First-principles data

compound; case; theory; remark; result
SiHBr adsorbed on Si-terminated TiSi(210) (axes b < c < a); -; rev-vdW-DF2; this method missed its lab check; formation energy taking SiH₄(g), HBr(g) and H₂(g) as reference states -1.77 eV
ring species cyclo[C(CH₂CH₃)CH₂CH₂CHCH] adsorbed on Si-terminated IrSi(011), axes ordered b < a < c; -; optB88-vdW//rev-vdW-DF2; the same calculation in rev-vdW-DF2 missed its lab check; formation energy ΔE_f with respect to gaseous CH₄ and H₂ 4.78 eV
Ru(CH3CH(CH2)CH3)Cl(CO)3 adsorbed on Al-terminated RuAl(100); -; optB88-vdW//rev-vdW-DF2; the same calculation in rev-vdW-DF2 missed its lab check; ΔE_f (vs. Ru(s), CH₄(g), H₂O(g), HCl(g), H₂(g)) 4.82 eV
CH₃CHCH₃(ads) on CoSi(100) with Co/Si termination; -; r2SCAN+rVV10//rev-vdW-DF2; "the same calculation in rev-vdW-DF2 missed its lab check; the slab's lower magnetic state isn't used"; formation energy ΔE_f with respect to gaseous CH₄ and H₂ 1.41 eV
Mo(CH2CHCH2)3 adsorbed on Mo(110); -; r2SCAN+rVV10//rev-vdW-DF2; the same calculation in rev-vdW-DF2 missed its lab check; formation energy referenced to solid Mo and gas-phase CH₄ and H₂ 6.06 eV
COH adsorbed on the Si-terminated Mo₃Si(110) surface; -; r2SCAN+rVV10//rev-vdW-DF2; the same calculation in rev-vdW-DF2 missed its lab check; formation energy taking CH₄(g), H₂O(g) and H₂(g) as reference states 2.31 eV
an interstitial O2 molecule in amorphous In-Ga-Zn oxide (In:Ga:Zn = 4:1:1); at a site beside a void where it rests at charge 0 as a triplet O2 molecule, with O bonded to no metal, and O bonded to In at 2.59 Å, Fermi level at the conduction band minimum, against O2 gas; HISS; "a learned potential made the glass; not checked against measurements, and a related check on crystals missed; without dispersion; one site in one model"; "charged-state formation energy (q = 0) 0.79 eV; charged-state formation energy (q = -1) -0.47 eV; charged-state formation energy (q = -2) -1.04 eV"
(O₂)_i in amorphous In–Ga–Zn–O (In:Ga:Zn = 3:1:1); at the edge of a void, where it stays an S = 1 O₂ molecule at net charge 0, neither O attached to a metal, electron chemical potential at the CBM, O₂ gas reservoir; HSE06 hybrid DFT; "a learned potential made the glass; not checked against measurements, and a related check on crystals missed; without dispersion; one site in one model; includes a lasting rearrangement of the glass"; "charged-state formation energy (q = -1) 0.85 eV; charged-state formation energy (q = -2) 0.43 eV"
O_i in amorphous InGaZnO₄ generated with a cooling rate of 270 K/ps; at a site where it rests at charge 0 as a peroxide ion, with O bonded to Ga at 1.98 Å, Ga at 2.12 Å, and O bonded to In at 2.09 Å, In at 2.22 Å, Fermi level at the conduction band minimum, against ½O2; r2SCAN meta-GGA; "a learned potential made the glass; not checked against measurements, and a related check on crystals missed; one site in one model"; "charged-state formation energy (q = 0) 0.70 eV; charged-state formation energy (q = -2) -1.49 eV"
atomic H on H-precovered Rh(111) (10.2 H/nm²); supercell area of 1.57 nm²; RPBE//rev-vdW-DF2; the same calculation in rev-vdW-DF2 missed its lab check on clean surfaces; E_form (ref. H₂(g)) -0.33 eV
CH₃CNCH₃(ads) on NiAl(110) with Al/Ni termination; -; rev-vdW-DF2; this method missed its lab check; formation energy taking CH₄(g), NH₃(g) and H₂(g) as reference states 2.65 eV
CHCNCH* on Ru(101̄1); -; rev-vdW-DF2; this method missed its lab check; formation energy taking CH₄(g), NH₃(g) and H₂(g) as reference states 3.42 eV
SiC adsorbed on Si-terminated TaSi2(10-12); -; RPBE//rev-vdW-DF2; the same calculation in rev-vdW-DF2 missed its lab check; formation energy taking CH₄(g), SiH₄(g) and H₂(g) as reference states 1.19 eV
CHNH adsorbed on the Si-terminated NiSi₂(111) surface; -; optB88-vdW//rev-vdW-DF2; the same calculation in rev-vdW-DF2 missed its lab check; formation energy taking CH₄(g), NH₃(g) and H₂(g) as reference states 1.66 eV
O interstitial in amorphous Ga-Zn-O (Ga:Zn = 5:1); at a site where it rests at charge 0 as a peroxide ion, with O bonded to Ga at 1.94 Å, Ga at 2.27 Å, and O bonded to Ga at 1.92 Å, Zn at 2.25 Å, Ga at 2.32 Å, Fermi level at the conduction band minimum, against ½O2; DD-PBE0; "a learned potential made the glass; not checked against measurements, and a related check on crystals missed; a single hole may be bound too weakly; one site in one model"; charged-state formation energy (q = -1) -1.08 eV
Al(C₂H₅)I adsorbed on the Al-terminated Al₃Ta(110) surface; -; optB88-vdW//rev-vdW-DF2; the same calculation in rev-vdW-DF2 missed its lab check; ΔE_form (ref. Al(s), CH₄(g), HI(g), H₂(g)) -0.90 eV
Mo(CH3C(CH2)(CH3)N)((CH3)3CN) adsorbed on Si-terminated tetragonal MoSi2(112); -; rev-vdW-DF2; this method missed its lab check; ΔE_form (ref. Mo(s), CH₄(g), NH₃(g), H₂(g)) 4.01 eV
H_i close to the Si(111)–SiO₂ boundary; 2.5 Å into the Si from interface 2, bonded to 2 Si at charge +1, bonded to 1 Si at charge -1, Fermi level at the VBM of Si, against H2 molecules; HSE06 hybrid DFT; "one site in one model; not checked against measurements"; "ΔH_f (q = +1) 0.88 eV; ΔH_f (q = 0) 1.81 eV; ΔH_f (q = -1) 2.43 eV"
vacant O site near the boundary between SiO₂ and GaN(11̄00); 0.7 Å into the amorphous SiO2 from interface 2, at a site bonded to 1 Ga + 1 Si, Fermi level at the VBM of GaN, against O2 molecules; HSE06 hybrid DFT; "one site in one model; not checked against measurements"; ΔH_f (q = 0) 4.19 eV
CoCl adsorbed on Si-terminated CoSi2(111); -; RPBE//rev-vdW-DF2; the same calculation in rev-vdW-DF2 missed its lab check; formation energy referenced to solid Co and gas-phase HCl and H₂ -0.95 eV
AlH(1,1,1,5,5,5-hexafluoro-2,4-pentanedionate) on the Ir(111) surface; hfac: hexafluoroacetylacetonate; r2SCAN+rVV10//rev-vdW-DF2; "the same calculation in rev-vdW-DF2 missed its lab check; a bond is so stretched that an adsorbate may be little more than its pieces; some starts fell apart, so it may be short-lived"; ΔE_f (vs. Al(s), H₂O(g), CH₄(g), HF(g), H₂(g)) 5.47 eV
CH3C(O)CHC(CH2)O adsorbed on Al/Sc-terminated Al3Sc(111); -; RPBE//rev-vdW-DF2; the same calculation in rev-vdW-DF2 missed its lab check; formation energy taking CH₄(g), H₂O(g) and H₂(g) as reference states 5.52 eV
an interstitial O2 molecule in amorphous Ga2O3; at a site beside a void where it rests at charge 0 as a triplet O2 molecule, with O bonded to no metal, and O bonded to no metal, Fermi level at the conduction band minimum, against O2 gas; DD-PBE0; "a learned potential made the glass; not checked against measurements, and a related check on crystals missed; without dispersion; one site in one model"; "charged-state formation energy (q = 0) 1.07 eV; charged-state formation energy (q = -1) 0.20 eV; charged-state formation energy (q = -2) -2.18 eV"
MoI₂ adsorbed on the Si-terminated Mo₅Si₃(110) surface; -; optB88-vdW//rev-vdW-DF2; the same calculation in rev-vdW-DF2 missed its lab check; formation energy referenced to solid Mo and gas-phase HI and H₂ -3.55 eV